Sc2Ga2AlN5 [R3m] by SevenNet-0 (machine-learned potential) → shear modulus (VRH average) 93.91 GPa, Hill Young's modulus E$_H$ 245.9 GPa, elastic modulus C$_{11}$ 368.9 GPa, elastic modulus C$_{12}$ 159.9 GPa, elastic modulus C$_{13}$ 111.9 GPa, elastic modulus C$_{33}$ 431.9 GPa
Bi2 Br2 Hf1 Zr1, 2D form by PBE → lattice parameter a 3.389 angstrom, lattice parameter b 6.960 angstrom, mean nearest-neighbour distance 2.847 angstrom, thickness excluding van der Waals radii 4.292 angstrom, shortest center-to-vertex distance in the Br coordination polyhedron 2.756 angstrom, longest Br–neighbour distance in the first coordination sphere 2.756 angstrom
orthorhombic Mo1 Ti1 [Cmmm, orthorhombic], [010] axis strained by -2.4%, remaining dimensions unchanged by r2SCAN → density of states within about 0.2 eV of the Fermi energy 1.163 states/eV per atom, avg. Fermi velocity v$_F$ 4.542 10⁵ m/s
monoclinic Al1 As3 In2 [Cc, monoclinic], under biaxial strain of +1% in the (010) plane by HSE06@PBE → calculated lowest direct bandgap 0.901 eV